First-principles data

compound; space group; theory; density of states within about 0.4 eV of the Fermi level [states/eV per atom]
indium; R-3m, No. 166; r2SCAN+D3(BJ); 0.396